SCAN+rVV10 run on Co3Fe3Pt2 in R-3m finished: net magnetic moment μ = 1.99 Bohr magnetons per atom
HSE run on Cu2HgSiS4 in I-42m, at 8 GPa finished: calculated minimum direct band gap = 1.897 eV, harmonic mean of the directional hole effective masses = 0.533 m_e